DFT results

HSE predicts that Ge_C (next to 4 Ta and 2 W) in WTa5C6 (space group C2/m, No. 12) (1 of 18 replaced) (remark: doubtful: it includes the strain energy of another functional's geometry) has a substitutional energy of 3.86 eV.

HISS predicts that ordered In0.5Al0.5Se (space group P-1, No. 2) has a calculated bandgap energy of 1.00 eV.

HSE predicts that the (100) surface plane of ordered W0.5Mo0.5 (space group P4/nmm, No. 129) (6.7 Å thick film) has a calculated bandgap energy of 0.00 eV.

r²SCAN gives Sb substituting for S (site 2 of 2) in Sc2S3 (space group Fddd) (1 in 24) a length of lattice vector a of 7.467 Å, a lattice parameter b of 10.42 Å, a c-axis length of 22.25 Å, a ⟨d⟩ from the doped site to its 4 NNs of 2.911 Å and a change in average atomic volume of 1.256 %.

HSE gives N substituting for O (2-fold site) in SbTaO4 (space group Pnna) (3.12% N) a length of lattice vector a of 5.575 Å, a lattice parameter b of 11.94 Å, a c-axis length of 4.953 Å, a ⟨d⟩ from the doped site to its 2 NNs of 2.125 Å and a change in average atomic volume of 0.332 %.

r²SCAN predicts that a neutral Sr interstitial in Sr3Pd4Sb4 (space group Pmmm) (33-atom cell, from the pure elements) has a formation energy E_f of 0.99 eV.

r²SCAN+rVV10 gives neutral H_i in VKS2O8 (space group C2/m, No. 12) (36-atom supercell, elemental reference states) a formation energy E_f of 0.81 eV.

GGA-PBEsol predicts that a (110) film of CdZnS2 (about 10 Å thick ({21-30} on the underlying hexagonal axes), with Te for the outermost S) has an electron affinity χ of 4.18 eV.